Computed values

crystal  symmetry  theory  result
Sr2TmSbO6  P21/c  r2SCAN shifted to the HSE06 gap  refractive index extrapolated to infinite wavelength 1.87; electronic dielectric constant 3.49; n at 589 nm 1.89; optical birefringence (λ → ∞) 0.009; birefringence value (Δn) at λ = 589 nm 0.010; constringence 50
K2BaGeSe4  I-42m, #121  r2SCAN+rVV10  electron effective mass for density of states calculations 0.51 m_e; effective density of states in the conduction band at room temperature 9e+18 cm⁻³; energy separation to the next conduction band 1.55 eV; effective hole mass 1.2 m_e; valence band DOS mass 1.3 m_e; valence band effective density of states Nv at room temperature 3.7e+19 cm⁻³